At the MACE-MPA-0+D3(BJ) (machine-learned potential) level, Ba substituting for K in K2ZrO3 [Pnma] (1 in 8) shows a substitutional energy of -0.59 eV. According to PBEsol, an isolated sheet of HfZrSSe2Te has a theoretical Eg of 0.00 eV. According to r2SCAN, rhombohedral ZrSn3S8 [R-3m, no. 166] has a theoretical maximum bandgap in the neighbourhood of the Fermi energy of 1.011 eV and a theoretical E_LUMO − E_HOMO of 1.011 eV. According to PBE, the (001) surface plane of rocksalt EuO (5.1 Å slab) has a theoretical Eg of 0.00 eV. As measured, bulk EuO (Fm-3m) has an optical gap of 1.11 eV (298 K, optical absorption). At the PBE level, a neutral C vacancy (next to 1 Si and 3 W) in WSiC2 [P63mc] (32-atom cell) shows a mean radial displacement of the defect's first coordination shell (positive outward) of 0.051 Å and a largest atomic shift in the host crystal of 0.601 Å. According to PBEsol, the (10-10) surface of NiFe [R-3m] (5.7 Å film) has an average distance from each atom to its closest neighbor of 2.415 Å, a z_max − z_min of the slab's atomic positions of 4.834 Å and a minimum atomic pair distance r_min of 2.395 Å. At the PBE level, a film, in (001) orientation, of Sr2FeO4 (ca. 12 Å thick, in the ordered crystal's own setting, outermost Sr sites occupied by Pb) shows a total magnetic moment per atom of 0.47 μB per atom. According to PBE, the (0001) surface plane of rhombohedral ordered Sn0.5Ge0.5 [R-3m, no. 166] (film thickness: 7.2 Å, termination: H) has a surface formation energy with respect to the bulk and H2 molecules of 0.402 J/m^2. At the PBEsol level, the (110) surface plane of orthorhombic ordered W0.5Mo0.5Si2 [Cmme, no. 67] (7.8 Å slab) shows a surface energy per unit area of 2.80 J/m^2. According to PBEsol, a neutral vacancy on the Rh sublattice in rhombohedral RhPt [R-3m, no. 166] (Rh-rich limit, 32-atom supercell) has a defect formation enthalpy ΔHf of 1.47 eV. According to PBEsol, a neutral vacancy on the Se sublattice (site 2 of 4) in monoclinic SnGe5Se6 [Pm, no. 6] (24-site supercell) has a mean radial displacement of the defect's first coordination shell (positive outward) of -0.155 Å and a largest atomic shift in the host crystal of 0.626 Å. According to PBE, an isolated sheet of monoclinic AgP2SbSe6 [C2, no. 5] (2 layers thick) (remark: doubtful) has an electron effective mass m* of 0.51 m_0. At the PBEsol level, the (001) surface of SrSi2 [P4332] (6.6 Å film) shows a work function Φ of 3.40 eV. At the rev-vdW-DF2 level, monoclinic ordered W0.5Mo0.5Te2 [Cm, no. 8] shows an orientationally averaged effective hole mass (harmonic average) of 1.518 m_0. According to PBE, the (11-20) surface of CdZnSe2 [R3m] (6.3 Å film) has an electron affinity χ of 4.06 eV. At the HSE06@PBE level, the (11-20) surface plane of rhombohedral ordered MgS0.5Se0.5 [R-3m, no. 166] (5.6 Å slab) shows a valence band maximum below the vacuum level of 5.21 eV. According to PBEsol, the (100) surface of TiNbO4 [I-4m2] (3.9 Å film) has a D(E) averaged from about 0.2 eV below to about 0.2 eV above EF of 0.389 states/eV per atom. According to optB88-vdW, the (0001) surface plane of beta-Si3N4 (5.8 Å slab) (remark: doubtful: it includes the strain energy of another functional's geometry) has a surface energy per unit area of 2.99 J/m^2. Measurements on Si3N4 (phase not stated) find a mean surface energy of 1.8 J/m² (clean powder surface). At the MACE-MPA-0 (machine-learned potential) level, the (010) surface plane of sinoite (Si2N2O) (11.0 Å slab) shows a surface energy per unit area of 1.96 J/m^2. At the PBE+D3(BJ) level, Cd substituting for Sb in rhombohedral SbBr3 [R-3, no. 148] (1/8 substitution) shows a substitutional energy of 0.19 eV. According to r2SCAN, In substituting for Ge in tetragonal LaMn2Ge2 [I4/mmm, no. 139] (1/10 substitution) has a D(E) averaged from about 0.4 eV below to about 0.4 eV above EF of 0.726 states/eV per atom, a spin polarization near the Fermi level of -11.46 %, a net spin magnetic moment per cell of 32.7 μ_B and a largest on-site spin moment of 3.320 μ_B. At the PBE+D3(BJ) level, neutral Cd on the Ca site in rhombohedral CaCdF4 [R-3m, no. 166] (24-atom cell, chemical potentials of the pure elements) (remark: doubtful: it includes the strain energy of another functional's geometry) shows a defect formation enthalpy ΔHf of 5.38 eV. At the HSEsol level, the (11-20) surface plane of trigonal LuCuS2 [P3m1, no. 156] (7.6 Å slab) shows a theoretical Eg of 2.74 eV. At the HSE06@PBE level, the (001) surface plane of orthorhombic BiPO4 [Cmcm, no. 63] (10.8 Å slab) shows a valence band maximum below the vacuum level of 8.28 eV.